We ran DFT-HSE06 on Sr_Hf-W_Hf in ordered Hf0.5Zr0.5O2 (Pc) (polar orthorhombic phase, Hf and Zr in alternate (001) planes, charge +1, spin 1/2, about C1 symmetry, nucleus: W with 7 O at 1.77 to 2.30 Å, part of the defect, 3.77 Å from the atom with the most spin) (remark: transition-metal guests' couplings missed their lab check; this charge is never the stable one; the isotropic part lacks core polarization; in a test radical the isotropic part was over 25% off the all-electron value) and found that its axial ¹⁸³W hyperfine coupling b (A∥ = a + 2b) is 0.04 MHz.